Computed values

| Formula | Symmetry | Case | Functional | Remark | ΔEf [eV/atom] | lab value |
|---|---|---|---|---|---|---|
| tetragonal TeMoO6 | I4/m, #87 | - | GGA-PBEsol | - | -1.42 | - |
| rhombohedral CaLa2HfZn4 | R-3m, #166 | - | MACE-MPA-0 (machine-learned potential) | - | -0.22 | - |
| SnGeSeTe | P4/mmm | - | GGA-PBE | - | -0.22 | - |
| hexagonal SbB3N4 | P-6m2, #187 | - | r2SCAN+rVV10 | doubtful: it includes the strain energy of another functional's geometry | 1.06 | - |
| TaTiV2O8 | Cm | - | GGA-PBE | doubtful: it includes the strain energy of another functional's geometry | -2.70 | - |
| trigonal HfVTiN3 | P-3m1, #164 | ordered P-3m1 structure with 33% unlike-atom pairs | GGA-PBEsol | - | -1.66 | - |
| trigonal Nb4S3Se4Te | P3m1, #156 | - | PET-OMAD-S (machine-learned potential) | doubtful: it includes the strain energy of another functional's geometry | -0.90 | - |
| hexagonal SiC | P6_3/mmc, #194 | - | GGA-PBE | - | 0.51 | SiC (phase not stated): formation enthalpy = -65.3 kJ/mol (298 K, marked uncertain) |